Calculated properties

| Compound | Symmetry | Theory | Remark | Compression modulus [GPa] |
|---|---|---|---|---|
| HfSn₃SSe₇ | P3m1 | HSE06+D3(BJ) | - | 41 |
| kesterite Cu₂ZnGeSe₄ | - | LDA | - | 75 |
| Cu3ScIn2O6 | C2/m | PET-OMAD-S (machine-learned potential) | - | 136 |
| SrPd₂GaP | I4mm | HSE06 | - | 89 |
| Mn₃Pd₂ | P4/mmm | PBEsol | not the ground state; doubtful | 148 |
| IrRhZnGa | F-43m | PBEsol | - | 229 |
| Hf₃Fe₂Ni | P4/mmm | MACE-MPA-0 (machine-learned potential) | - | 134 |
| ZrAl₂B₆ | R3̄m | PET-OMAD-S (machine-learned potential) | - | 196 |
| CdHgZn2Te3Se | Cm | PBEsol | - | 47 |
| YVIr₂Al | I4̄m2 | PBEsol | - | 170 |
| LaNiBi | F4̄3m | LDA | - | 87 |
| TaSiSb | P4/nmm | MACE-MPA-0 (machine-learned potential) | - | 178 |
| TiWGe | I4mm | PBEsol | - | 198 |
| Ti₄MoPd | P4/mmm | MACE-MPA-0 (machine-learned potential) | doubtful: the cell is unstable against strain in DFT | 144 |
| SrScIr₄ | F4̄3m | r2SCAN | - | 196 |
| Ti₂IrSi₅ | C222 | PBEsol | - | 171 |